Computed values

| formula | system | theory | remark | result |
|---|---|---|---|---|
| pristine aluminum (111) substrate | surface Al atom (bonded to 10 Al, and to Zn of the adsorbate; 2.3 Å below the adsorbate-free surface's top heavy atom) beside the adsorbed product of the step ZnEt* → Zn* + Et* (earlier: ZnEt2 dissociates at its bond to Et), adsorbed at a surface density of 0.91 × 10¹⁴ per cm² | r2SCAN ΔSCF on r2SCAN+rVV10 geometries | its lab check passed, but had no case like this; the product may have lower forms | Al 2p3/2 core-level binding energy relative to E_F (calibrated against one experimental peak) 72.61 eV; Al 2p3/2 binding energy shift relative to the substrate peak -0.04 eV; Al 2p3/2 initial-state shift vs. the substrate line -0.06 eV; final-state component of the Al 2p3/2 CLS (referenced to the substrate line) 0.02 eV |
| amorphous Ga-Zn oxide (Ga:Zn = 2:1) | Zn atom (neighbours O at 1.92, 1.98 and 2.08 Å; H at 1.75 Å; nearest metal Zn at 2.95 Å; 1.75 Å from the defect) at an O vacancy with one H 3.0 Å away (charge -1; as H on metal; the missing O was bonded to 2 Ga and 2 Zn; the metals nearest to the vacant site are Ga at 1.1 Å, Ga at 1.7 Å, Zn at 2.5 Å, Ga at 3.2 Å and Zn at 3.4 Å) | r2SCAN | such values missed their lab check; a learned potential made the glass; metals trap two of the electrons; includes a lasting rearrangement of the glass | ⁶⁷Zn quadrupole coupling constant (C_Q) -20.7 MHz; asymmetry parameter η of the electric field gradient tensor 0.81 |
| rhombohedral LaAlO3 | Ti_Al defect | DD-RSH-CAM | this method missed its lab check | most positive stable charge 1 e; lower end of the stable charge-state range -1 e |
| second intermediate in the aqueous cleavage of the Si-H bond of Si(OH)3-H by water (helped by NH3) | 3 further explicit waters, etchant at 1 mol/L, associative path; at this point: with the bond broken and a new group on the center | ωB97M-V/SMD//B3LYP-D4 | - | intrinsic atomic orbital partial charge on the central silicon atom 1.93 e; leaving H atom charge (IAO) -0.54 e |